DFT results

The (001) facet of orthorhombic Co6Fe5Ga (space group No. 71) (film thickness 6.0 Å) was studied in DFT-PBEsol, where its magnetic moment equals 1.90 μ_B/atom.
The (010) surface of Y2ZnSn (space group P21/m) (8.4 Å film) was studied in DFT-HSE06 (remark: doubtful: it includes the strain energy of another functional's geometry), where its E_surf equals 1.13 J/m^2.
Within r2SCAN+D3(BJ), Zr4O4TeS3 (space group Cm) is found to have a ZrOTe–ZrOS mixing energy (P63mc endmembers as reference) of 25.89 meV atom⁻¹.
Within DFT-r2SCAN, the (10-11) facet of trigonal BiF6Fr2 (space group No. 164) (film thickness 7.6 Å) is found to have a calculated energy band gap of 0.00 eV.
CdMn2Br6 (space group C2/m) was studied in r2SCAN+rVV10, where its volume per atom equals 27.5 Å^3/atom.
Nb replacing Sn in chalcopyrite As2SnZn (space group No. 122) (1 of 8 replaced) was studied in DFT-HSE06, where its calculated maximum bandgap in the neighbourhood of the Fermi energy equals 0.563 eV, its calculated HOMO-LUMO gap equals 0.563 eV, its total magnetization of the cell equals 1 μ_B and its largest atomic spin magnetic moment equals 0.708 μ_B. Experimentally, undoped As2SnZn (I-42d) has a band gap of 0.73 eV.
monoclinic Ca2LaNbO6 (space group No. 12) was studied in DFT-HSE06, where its calculated energy band gap equals 4.54 eV.
Within PET-OMat-S+D3(BJ) (machine-learned potential), monoclinic ordered In0.4Ga0.6P0.4Sb0.6 (space group No. 8) is found to have a bulk modulus B0 of 55 GPa.
Zn replacing Si in monoclinic SiV3 (space group No. 5) (1 of 8 replaced) was studied in DFT-HSE06 (remark: doubtful: the cells may differ in a second way, such as a distortion that only some of them made, so their differences needn't come from the stated change), where its density of states within about 0.4 eV of the Fermi energy equals 0.525 states/eV per atom.
Within DFT-PBEsol, the (100) surface of CaZn2Sn2 (space group I4/mmm) (6.7 Å film) is found to have a WF of 4.17 eV.
Pb substituting for Ge (next to 2 Ge, 4 Hf and 3 Zr) in HfZrGe2 (space group Pmc21) (1 in 16) was studied in optB88-vdW (remark: doubtful: it includes the strain energy of another functional's geometry), where its substitution energy equals 2.22 eV.
Within DFT-r2SCAN, triclinic C5NSi5W (space group No. 1) (small pair separation) is found to have a density of states within about 0.4 eV of the Fermi energy of 0.403 states/eV per atom.
The (11-20) facet of rhombohedral EuRbS2 (space group No. 166) (film thickness 8.3 Å) was studied in DFT-PBEsol, where its average nearest-neighbor distance equals 2.831 Å, its extent of the slab's atomic coordinates along the surface normal equals 6.501 Å and its shortest interatomic distance equals 2.648 Å.
Ni6In2N (space group Fm-3m) was studied in r2SCAN+rVV10, where its volume per atom equals 11.7 Å^3/atom.
rhombohedral Mg3N8Ta3Ti (space group No. 166) was studied in DFT-PBEsol, where its density of states within about 0.4 eV of the Fermi energy equals 0.164 states/eV per atom.
Within DFT-PBEsol, tetragonal IrRu8 (space group No. 139) is found to have a density of states within about 0.4 eV of the Fermi energy of 1.014 states/eV per atom.